We ran r²SCAN+rVV10 on columnar-ordered Sc-substituted wurtzite GaN (Sc on 16.7% of cation sites, filled columns parallel to the c axis) (stress-free, Ga40Sc8N48 cell) and found that its lattice parameter a is 3.237 Å and its lattice constant c is 5.187 Å.